Q: What does r²SCAN+rVV10 give for Si₂H₆ adsorbed on the clean NiSi(010) surface, indexed in the Pnma setting with b shortest (coverage 0.89 × 10¹⁴ cm⁻², molecular state) (remark: the thin slab distorts; the surface is metastable, as it has a lower form; at best metastable, as a reacted form is lower in r2SCAN+rVV10)?
A: The min. d(Si–Ni), adsorbate Si to surface Ni is 2.28 angstrom, the min. d(H–Ni), adsorbate H to surface Ni is 1.60 angstrom, the maximum change in Si–Si bond length upon adsorption is 0.370 angstrom and the largest Si-H bond length change upon adsorption is 0.174 angstrom.

Task: estimate the rev-vdW-DF2 result for SiF on Ni-terminated δ-Ni₂Si(100), axes b < a < c.
Answer: minimum bond length from adsorbed-species silicon to surface nickel 2.34 angstrom, shortest bond from adsorbate Si to surface Si 2.46 angstrom and d_F–Si of the adsorbed species 1.61 angstrom